First-principles data

Crystal, Space group, Method, Centroid of the Be-projected phonon DOS [cm-1], Centroid of the O-projected phonon DOS [cm-1]
BeO, "P63/m, No. 176", r²SCAN, 685, 548